DFT results

compound	case	method	remark	ΔE_uptake of the ligand [eV]
GaF3(01-12) at its sixfold site	reaction Ga* + F* + HCl(g) → GaCl* + HF(g) at a top Ga atom (originally bonded to 6 F), 2.01 nm² cell	ωB97M-V//r²SCAN+rVV10	not checked against measurements	-0.26
NiCl2(10-14)	reaction Ni* + Cl* + CF3COOH(g) → Ni(CF3COO)* + HCl(g) at a top Ni atom (originally bonded to 5 Cl), 1.44 nm² cell	r²SCAN+rVV10	not checked against measurements	0.26
alpha-AlF3 (01-12) slab with one surplus AlF3 formula unit on the surface	reaction Al(SCH3)* + F* + CH3SH(g) → Al(SCH3)2* + HF(g) at the added Al atom (originally bonded to 5 F), surface area of 1.92 nm² per cell	ωB97M-V//r²SCAN+rVV10	not checked against measurements	0.51
β-ZrF4(100)	reaction Zr* + TMEDA(g) → Zr(TMEDA)* (TMEDA = tetramethylethylenediamine) at a top Zr atom (originally bonded to 6 F), 1.54 nm² cell	RPBE//r²SCAN+rVV10	not checked against measurements	0.39
NiF2 (110)	reaction NiCl* + F* + SiCl4(g) → NiCl2* + SiFCl3(g) at a top Ni atom (originally bonded to 5 F), surface area of 1.20 nm² per cell	ωB97M-V//r²SCAN+rVV10	not checked against measurements; a state may be metastable	-0.51
bare amorphous HfO2	reaction Hf(OCH3)* + CH3OH(g) → Hf(OCH3)2* + H* (on O) at a top Hf atom (originally bonded to 5 O), 1.19 nm² cell	r²SCAN+rVV10	not checked against measurements; a state may be metastable; one patch of a glass that a learned potential made	-1.61
(101) surface of α-cristobalite SiO2 with 4.9 F/nm²	reaction Si* + F* + Al(CH3)3(g) → Si(CH3)* + AlF(CH3)2(g) at a top Si atom (originally bonded to 3 O and 1 F), surface area of 1.63 nm² per cell	ωB97M-V//r²SCAN+rVV10	not checked against measurements	-0.77
HfF4(100) with one added HfF4 unit	reaction Hf* + F* + CH4(g) → Hf(CH3)* + HF(g) at the added Hf atom (originally bonded to 6 F), 1.52 nm² cell	rev-vdW-DF2//r²SCAN+rVV10	not checked against measurements	2.32
fluorinated wurtzite ZnO(10-10), with 11.9 F per nm²	reaction Zn(hfac)* + F* + Hhfac(g) → Zn(hfac)2* + HF(g) at a top Zn atom (originally bonded to 4 F and 1 O), 1.34 nm² cell	RPBE//r²SCAN+rVV10	not checked against measurements; the surface is metastable, as it has a lower form	1.06
fluorinated β-Ga2O3(010), with 11.6 F per nm²	reaction Ga* + F* + H2(g) → GaH* + HF(g) at a top Ga atom (originally bonded to 3 F and 2 O), 1.37 nm² cell	HSE06-D3(BJ)//r²SCAN+rVV10	not checked against measurements; a state may be metastable; the surface is metastable, as it has a lower form	0.49
β-phase ZrF4(100)	reaction Zr(HCOO)2* + F* + HCOOH(g) → Zr(HCOO)3* + HF(g) at a top Zr atom (originally bonded to 6 F), surface area of 1.54 nm² per cell	ωB97M-V//r²SCAN+rVV10	not checked against measurements	-0.52
SrF2 (111)	reaction Sr* + F* + CH4(g) → Sr(CH3)* + HF(g) at a top Sr atom (originally bonded to 7 F), surface area of 1.29 nm² per cell	ωB97M-V//r²SCAN+rVV10	not checked against measurements	3.13
InF3(01-12)	reaction In* + F* + HI(g) → InI* + HF(g) at a top In atom (originally bonded to 6 F), 1.17 nm² cell	RPBE//r²SCAN+rVV10	not checked against measurements	-0.44
a-AlOF	reaction Al(CH3)2* + F* + Al(CH3)3(g) → Al(CH3)3* + AlF(CH3)2(g) at a top Al atom (originally bonded to 4 F and 2 O), 1.39 nm² supercell with the surface rebuilt	r²SCAN+rVV10	not checked against measurements; a state may be metastable; one site of one small amorphous model	1.88
YF3 (010)	reaction YCl2* + F* + SiCl4(g) → YCl3* + SiFCl3(g) at a top Y atom (originally bonded to 8 F), surface area of 1.66 nm² per cell	r²SCAN+rVV10	not checked against measurements	-0.40
fluorinated α-Al2O3 (0001) surface with an F coverage of 15.3 nm⁻²	reaction AlCl2* + F* + HCl(g) → AlCl3* + HF(g) at a top Al atom (originally bonded to 3 O and 3 F), surface area of 1.37 nm² per cell	r²SCAN+rVV10	not checked against measurements; a state may be metastable	1.44
bare anatase TiO2(101) surface	reaction Ti(OCH3)3* + CH3OH(g) → Ti(OCH3)4* + H* (on O) at a top Ti atom (originally bonded to 5 O), surface area of 1.55 nm² per cell	rev-vdW-DF2//r²SCAN+rVV10	not checked against measurements; a state may be metastable	-0.45
SnF4(001)	reaction Sn* + F* + HCOOH(g) → Sn(HCOO)* + HF(g) at a top Sn atom (originally bonded to 6 F), 1.65 nm² cell	HSE06-D3(BJ)//r²SCAN+rVV10	not checked against measurements	0.12
BaF2(111)	reaction Ba(acac)* + F* + Sn(acac)2(g) → Ba(acac)2* + SnF(acac)(g) at a top Ba atom (originally bonded to 7 F), 1.48 nm² cell	HSE06-D3(BJ)//r²SCAN+rVV10	not checked against measurements	-0.14
fluorine-terminated rutile SnO2(110) at 9.3 F nm⁻²	reaction SnH2* + F* + H2(g) → SnH3* + HF(g) at a top Sn atom (originally bonded to 5 O and 1 F), surface area of 1.29 nm² per cell	HSE06-D3(BJ)//r²SCAN+rVV10	not checked against measurements; a state may be metastable; sensitive to the slab's thickness	2.01
5-coordinated surface site of ScF3 (100)	reaction Sc(CH3)2* + F* + Al(CH3)3(g) → Sc(CH3)3* + AlF(CH3)2(g) at a top Sc atom (originally bonded to 5 F), surface area of 1.62 nm² per cell	RPBE//r²SCAN+rVV10	not checked against measurements	0.86
Mo(110) slab with an adatom	reaction Mo* + HCOOH(g) → Mo(HCOO)* + 0.5 H2(g) at the added Mo atom (originally bonded to 4 Mo), surface area of 1.75 nm² per cell	r²SCAN+rVV10	not checked against measurements	-2.40
CuCl2 (001)	reaction Cu* + PMe3(g) → Cu(PMe3)* at a top Cu atom (originally bonded to 4 Cl), surface area of 1.67 nm² per cell	rev-vdW-DF2//r²SCAN+rVV10	not checked against measurements; a lower magnetic state may exist; a state may be metastable; its electronic state is in doubt	-1.29
Ir(111) slab with an adatom	reaction IrCl2* + PMe3(g) → IrCl2(PMe3)* at the added Ir atom (originally bonded to 3 Ir), surface area of 1.59 nm² per cell	RPBE//r²SCAN+rVV10	not checked against measurements; a state may be metastable	-1.50